Computed values

compound; space group; system; method; remark; result
calcium fluoride CaF₂; Fm3̄m; Alᵢ defect, in the lowest-energy configuration along its migration path; PBEsol; "a rival form or path lies close; not checked against measurements"; "lowest principal value of the defect elastic dipole, q = +1, Fermi energy at the valence-band maximum (expansion positive) 11.3 eV; elastic dipole P_mid (intermediate eigenvalue, positive for outward expansion of the crystal), charge +1, E_F = VBM 11.3 eV; maximum principal elastic dipole, charge +1, E_F − E_VBM = 0 (positive for expansion) 15.3 eV"
sinoite (Si₂N₂O); -; nearest-neighbor C_N–V_N pair, in the lowest-energy configuration along its migration path; DD-r2SCAN; "a rival form or path lies close; not checked against measurements"; "P_min (q = 0), lowest principal value of the elastic dipole tensor P_ij (P > 0 for expansion) -6.1 eV; median of the three elastic dipole tensor eigenvalues for the defect with charge 0 (positive when the crystal tends to expand) 1.3 eV; largest eigenvalue of the defect force-dipole tensor at charge 0 (positive when the defect expands the lattice) 9.0 eV"
cubic BAs; F-43m; Cu on B's site, in its lowest form at each charge; r²SCAN; not checked against measurements; "lowest principal value of the defect elastic dipole, q = -1, Fermi energy at the valence-band maximum (expansion positive) 4.6 eV; elastic dipole P_mid (intermediate eigenvalue, positive for outward expansion of the crystal), charge -1, E_F = VBM 12.4 eV; maximum principal elastic dipole, charge -1, E_F − E_VBM = 0 (positive for expansion) 12.4 eV"
4H-SiC; P6₃mc; nearest-neighbor N_C–P_C pair, lowest-energy structure taken separately for each charge; r²SCAN; "the pair may not be bound; not checked against measurements"; "lowest principal value of the defect elastic dipole, q = +2, Fermi energy at the valence-band maximum (expansion positive) 6.9 eV; elastic dipole P_mid (intermediate eigenvalue, positive for outward expansion of the crystal), charge +2, E_F = VBM 16.3 eV; maximum principal elastic dipole, charge +2, E_F − E_VBM = 0 (positive for expansion) 16.4 eV"